DFT results

Calculations on the aqueous cleavage of the Ge-O bond of Ge(OH)3-OGe(OH)3 (a cluster model of GeO2) by OH⁻ (1 further explicit water, etchant at 1 mol/L, associative path) with r²SCAN-D4/SMD//B3LYP-D4 (remark: this method missed its lab check; with so few waters the barrier may be far off) yield a Gibbs energy barrier at 25 °C (largest rise from the reactants or any minimum reached first) of 34.5 kJ/mol and a log10 of the Eyring rate per bond in s⁻¹ (25 °C, 1 mol/L of etchant) of 6.7.
With ωB97M-V/SMD//B3LYP-D4, we obtain for aqueous-phase rupture of the Si-H bond of the Si model SiH2(SiH3)-H by F⁻ accompanied by NH4⁺ (microsolvated by 3 additional H2O, c(preassociated etchant) = 1 mol/L, associative path) (remark: this method missed its lab check) a Gibbs energy barrier at 25 °C (largest rise from the reactants or any minimum reached first) of 92.1 kJ/mol and a log10 of the Eyring rate per bond in s⁻¹ (25 °C, 1 mol/L of preassociated etchant) of -3.3.
With ωB97M-V/SMD//B3LYP-D4, we obtain for the BN cluster model B(NH2)2–NHB(NH2)2 undergoing B–N bond cleavage by HF2⁻ (aq) (1 M etchant, 3 more waters treated explicitly, associative channel) (remark: this method missed its lab check) a Gibbs energy barrier at 25 °C (largest rise from the reactants or any minimum reached first) of 58.7 kJ/mol, a log10 of the Eyring rate per bond in s⁻¹ (25 °C, 1 mol/L of etchant) of 2.5 and a log10 of the second-order Eyring rate constant per bond in L mol⁻¹ s⁻¹ (25 °C, dilute limit) of 2.5.
With ωB97M-V/SMD//B3LYP-D4, we obtain for the etch reaction of GeH2(OH)-GeH3 with NH4⁺/HF2⁻ (germanium cluster model, Ge-Ge bond breaking, aqueous) (3 extra explicit H2O, [preassociated etchant] = 1 M, direct route, no adduct) (remark: this method missed its lab check; ωB97M-V's barriers for Ge and SiGe are far above those from measured etch rates) a Gibbs energy barrier at 25 °C (largest rise from the reactants or any minimum reached first) of 131.3 kJ/mol and a log10 of the Eyring rate per bond in s⁻¹ (25 °C, 1 mol/L of preassociated etchant) of -10.2.